DFT results

LDA run on cubic W₂TiTa in Pm3̄m (remark: doubtful: it includes the strain energy of another functional's geometry) finished: E_f = 0.0 eV per atom